Simulation summary

r2SCAN meta-GGA gives cubic ErPdCu₄ (F-43m) a cell volume per atom of 14 Å³ per atom. SevenNet-l3i5 (machine-learned potential) gives orthorhombic Mg₃Te₂Se (Immm) a cell volume per atom of 25 Å³ per atom.